crystal & case & theory & remark & result \\
\hline
amorphous In-Ga-Zn-O (In:Ga:Zn = 2:1:3) & O atom (bonded to 1 In, 1 Ga and 2 Zn; 3.15 Å from the defect) at an O vacancy (charge +2; the missing O was bonded to 3 In and 1 Zn; nearest metals In at 2.2 Å, Zn at 2.4 Å, In at 2.4 Å, In at 2.5 Å and Zn at 2.8 Å) & HSE06 on r²SCAN geometries & such values missed their lab check; a learned potential made the glass & ¹⁷O quadrupole coupling C_Q (eQV_zz/h) 3.28 MHz \\
amorphous-phase Ga$_2$O$_3$ & O atom (bonded to 3 Ga; 2.69 Å from the defect) at an O vacancy holding two H (charge 0; as two H on metals; the missing O was bonded to 3 Ga; nearest metals Ga at 1.8 Å, Ga at 1.9 Å, Ga at 2.0 Å, Ga at 2.8 Å and Ga at 3.2 Å) & HSE06 on r²SCAN geometries & such values missed their lab check; a learned potential made the glass & ¹⁷O quadrupole coupling C_Q (eQV_zz/h) 6.50 MHz \\
amorphous In-Ga mixed oxide with a molar In-to-Ga ratio of 1:5 & O atom (bonded to 3 Ga; 2.44 Å from the defect) at an O vacancy holding two H (charge +2; as one H on metal and a hydroxyl; the missing O was bonded to 3 Ga; nearest metals Ga at 1.9 Å, Ga at 2.2 Å, Ga at 2.3 Å, In at 3.5 Å and Ga at 3.7 Å) & HSE06 on r²SCAN geometries & such values missed their lab check; a learned potential made the glass & ¹⁷O quadrupole coupling C_Q (eQV_zz/h) 4.83 MHz \\
amorphous In-Zn oxide (In:Zn = 1:2) & O atom (bonded to 2 In and 2 Zn; 3.06 Å from the defect) at an O vacancy (charge 0; the missing O was bonded to 2 In and 2 Zn; nearest metals Zn at 2.1 Å, Zn at 2.2 Å, In at 2.3 Å, In at 2.6 Å and Zn at 3.3 Å) & r2SCAN & such values missed their lab check; a learned potential made the glass & ¹⁷O quadrupole coupling C_Q (eQV_zz/h) -1.67 MHz; electric field gradient asymmetry parameter 0.77 \\